{"compound": "W(CO)6 on fluorinated bixbyite Y2O3(111) (3.1 bridging F/nm²)", "system": "molecular adsorption, coverage 0.52 nm⁻²", "method": "RPBE-D3//r2SCAN+rVV10", "remark": "not checked against measurements", "adsorption energy E_ads (negative = exothermic) [eV]": -0.35}